First-principles data

crystal	case	functional	remark	result
pristine m-HfO2(-111)	ordered monolayer of the thiol C7H8S (R-SH → RS* + H*, R = benzyl, H* on a surface anion), molecular coverage 2.29 nm⁻², 1 per periodic cell	optB88-vdW on rev-vdW-DF2 geometries	not checked against measurements	monolayer formation energy per molecule from the uncoated substrate and the vapor (negative values favorable) -2.16 eV
(111) face of bare copper	ordered monolayer of the amine C8H19N (R-NH2 → RNH2*, R = octyl), molecular coverage 3.64 nm⁻², 1 per periodic cell	BEEF-vdW on rev-vdW-DF2 geometries	not checked against measurements	monolayer formation energy per molecule from the uncoated substrate and the vapor (negative values favorable) -0.69 eV; substrate workfunction (WF) before SAM deposition 4.99 eV
H/Si(111) (1 ML, on-top sites)	ordered monolayer of the alkene C4H8 (Si-H* + R-CH=CH2 → Si-CH2CH2R*, R = ethyl), molecular coverage 3.91 nm⁻², 2 per periodic cell	rev-vdW-DF2	not checked against measurements	monolayer formation energy per molecule from the uncoated substrate and the vapor (negative values favorable) -1.55 eV; areal reaction energy ΔE/A (uncoated surface and gas as reference, ΔE < 0 favorable) -6.1 eV/nm²
bare α-Al2O3(0001)	ordered monolayer of the thiol C11H22S (R-SH → RS* + H*, R = undec-10-enyl, H* on a surface anion), 2.56 molecules per nm², 1 per cell	BEEF-vdW on rev-vdW-DF2 geometries	not checked against measurements	monolayer formation energy per molecule from the uncoated substrate and the vapor (negative values favorable) -1.90 eV
bare anatase TiO2(101)	ordered monolayer of the carboxylic acid C12H24O2 (R-COOH → RCOO* + H*, R = undecyl, H* on a surface anion), 2.58 molecules per nm², 1 per cell	optB88-vdW on rev-vdW-DF2 geometries	not checked against measurements	monolayer formation energy per molecule from the uncoated substrate and the vapor (negative values favorable) -2.54 eV
pristine m-WO3(001)	ordered monolayer of the thiol C11H24OS (R-SH → RS* + H*, R = 11-hydroxyundecyl, H* on a surface anion), molecular coverage 1.84 nm⁻², 1 per periodic cell	BEEF-vdW on rev-vdW-DF2 geometries	not checked against measurements; protons moved, so the layer isn't quite the equation's product	monolayer formation energy per molecule from the uncoated substrate and the vapor (negative values favorable) -1.26 eV
(0001) face of bare ruthenium	ordered monolayer of the phosphonic acid C12H11O3P (R-PO(OH)2 → RPO3H* + ½ H2, R = biphenyl-4-yl), molecular coverage 3.97 nm⁻², 2 per periodic cell	rev-vdW-DF2	not checked against measurements	monolayer formation energy per molecule from the uncoated substrate and the vapor (negative values favorable) -2.67 eV; areal reaction energy ΔE/A (uncoated surface and gas as reference, ΔE < 0 favorable) -10.6 eV/nm²; substrate workfunction (WF) before SAM deposition 5.36 eV
clean (100) facet of TiN	ordered monolayer of the phosphonic acid C8H19O3P (R-PO(OH)2 → RPO3H* + ½ H2, R = octyl), molecular coverage 3.2 nm⁻², 2 per periodic cell	optB88-vdW on rev-vdW-DF2 geometries	not checked against measurements	monolayer formation energy per molecule from the uncoated substrate and the vapor (negative values favorable) -4.02 eV
(0001) face of bare cobalt	ordered monolayer of the amine C8H19N (R-NH2 → RNH2*, R = octyl), molecular coverage 3.81 nm⁻², 1 per periodic cell	rev-vdW-DF2	not checked against measurements	monolayer formation energy per molecule from the uncoated substrate and the vapor (negative values favorable) -1.41 eV; areal reaction energy ΔE/A (uncoated surface and gas as reference, ΔE < 0 favorable) -5.4 eV/nm²; substrate workfunction (WF) before SAM deposition 5.22 eV
bare Mo(110)	ordered monolayer of the phosphonic acid C6H7O3P (R-PO(OH)2 → RPO3H* + ½ H2, R = phenyl), 4.77 molecules per nm², 2 per cell	rev-vdW-DF2	not checked against measurements	monolayer formation energy per molecule from the uncoated substrate and the vapor (negative values favorable) -3.23 eV; areal reaction energy ΔE/A (uncoated surface and gas as reference, ΔE < 0 favorable) -15.4 eV/nm²; substrate workfunction (WF) before SAM deposition 4.83 eV
clean (111) facet of Cu2O	ordered monolayer of the phosphonic acid C11H25O4P (R-PO(OH)2 → RPO3H* + H*, R = 11-hydroxyundecyl, H* on a surface anion), molecular coverage 4.84 nm⁻², 3 per periodic cell	BEEF-vdW on rev-vdW-DF2 geometries	not checked against measurements; a non-stoichiometric surface may be more stable; not every molecule is bonded to the surface; protons moved, so the layer isn't quite the equation's product; includes a rearrangement of the surface	monolayer formation energy per molecule from the uncoated substrate and the vapor (negative values favorable) -2.28 eV
bare monoclinic ZrO2(-111)	ordered monolayer of the amine C8H19N (R-NH2 → RNH2*, R = octyl), 2.25 molecules per nm², 1 per cell	r²SCAN+rVV10 on rev-vdW-DF2 geometries	not checked against measurements	monolayer formation energy per molecule from the uncoated substrate and the vapor (negative values favorable) -2.04 eV
bare Ag(111)	ordered monolayer of the thiol C6H6S (R-SH → RS* + ½ H2, R = phenyl), 3.97 molecules per nm², 2 per cell	optB88-vdW on rev-vdW-DF2 geometries	not checked against measurements; without the metal adatoms that real thiolates bind	monolayer formation energy per molecule from the uncoated substrate and the vapor (negative values favorable) -1.12 eV
bare Ta(110)	ordered monolayer of the carboxylic acid C19H38O2 (R-COOH → RCOO* + ½ H2, R = octadecyl), 5.21 molecules per nm², 2 per cell	optB88-vdW on rev-vdW-DF2 geometries	not checked against measurements; a carboxylate has bent over, and binds through its carbon too	monolayer formation energy per molecule from the uncoated substrate and the vapor (negative values favorable) -4.99 eV
β-Si3N4(0001) (6.0 OH/nm², 6.0 NH/nm²)	ordered monolayer of the aminosilane C12H29NSi (O-H* + R-SiMe2(NMe2) → O-SiMe2R* + HNMe2, R = octyl), molecular coverage 2 nm⁻², 1 per periodic cell	rev-vdW-DF2	not checked against measurements	monolayer formation energy per molecule from the uncoated substrate and the vapor (negative values favorable) -1.30 eV; areal reaction energy ΔE/A (uncoated surface and gas as reference, ΔE < 0 favorable) -2.6 eV/nm²
(110) face of bare tungsten	ordered monolayer of the thiol C12H10S (R-SH → RS* + ½ H2, R = biphenyl-4-yl), molecular coverage 3.54 nm⁻², 1 per periodic cell	r²SCAN+rVV10 on rev-vdW-DF2 geometries	not checked against measurements	monolayer formation energy per molecule from the uncoated substrate and the vapor (negative values favorable) -3.38 eV; substrate workfunction (WF) before SAM deposition 5.01 eV